First-principles data

compound  space group  case  method  remark  surface energy [J/m2]
orthorhombic CrFe4(102) surface  Fmmm  -  r²SCAN  -  2.53
Rh2TaGa  Fm-3m  (110) surface  r²SCAN  -  1.55
monoclinic RbCuZrTe3(10-2) surface  P2_1/m  -  r2SCAN+rVV10  -  0.39
Cu2ZrSn  P63/mmc  (10-13) surface  r²SCAN  -  1.56
orthorhombic ScRhSi(112) surface  Pnma  -  r²SCAN  -  1.81
monoclinic Sc6As5Te(10-1) surface  C2/m  -  r2SCAN+rVV10  -  0.82
ZrPd2Cu  I4/mmm  (112) surface  r²SCAN  -  1.77
trigonal ordered MgTe0.8Se0.2(01-11) surface  P3m1  -  r2SCAN+rVV10  perhaps lowered by a distortion  0.51
chalcopyrite AgAlS2(101) surface  -  -  r2SCAN+rVV10  -  0.68
triclinic PdIn31Te16Se32(100) surface  P1  -  r2SCAN+rVV10  -  0.50
monoclinic HfTi3N(20-1) surface  C2/m  -  r²SCAN  -  1.95
hexagonal ZrCuGa(0001) surface  P6_3/mmc  -  r²SCAN  -  1.85